At the GGA-PBEsol level, Pb₃S₂Se(110) [No. 139] (thickness t = 11.9 Å) shows an E_vac − E_VBM of 4.4 eV. According to LDA, an O_N center (next to 1 In and 5 Sc) in ordered Sc₀.₇₅In₀.₂₅N [No. 123] (substitution level 1/16) (remark: doubtful: it includes the strain energy of another functional's geometry) has an energy of substitution of -2.7 eV.